First-principles data

formula; symmetry; case; functional; remark; ¹⁷⁷Hf HFC principal value Aii (lowest in magnitude) [MHz]; ¹⁷⁷Hf A-tensor eigenvalue of intermediate magnitude [MHz]; largest-magnitude principal value of the ¹⁷⁷Hf hyperfine tensor [MHz]
monoclinic HfO2; P21/c; F on O's site next to a vacancy of O, charge 0, spin 1/2, on the O site with 4 Hf at a mean 2.20 Å and the O site with 3 Hf at a mean 2.08 Å, about C1 symmetry, nucleus: Hf with 6 O at 2.08 to 2.23 Å, 3.28 Å from the atom with the most spin; HSE06; "hardly checked against measurements for such a metal; the orbital term is left out, and may be large; the isotropic part lacks core polarization"; -9.36; -26.7; -30.3
HfZrO4; Pc; La on Zr's site, polar orthorhombic phase, Hf and Zr in alternate (001) planes, charge +1, spin 1, about C1 symmetry, nucleus: Hf with 7 O at 2.02 to 2.31 Å, 5.14 Å from the atom with the most spin; HSE06; "a lower, rearranged state exists; the defect's images may have set the spin's place; the isotropic part lacks core polarization"; -12.0; -12.8; -14.0
hafnon (HfSiO4); -; Va_Hf, charge +2, spin 1, about C2 symmetry, nucleus: Hf with 8 O at 2.04 to 2.39 Å, 2.34 Å from the atom with the most spin, mean of 2 alike; HSE06; "the state is in doubt; the isotropic part lacks core polarization"; -5.98; -6.15; -6.87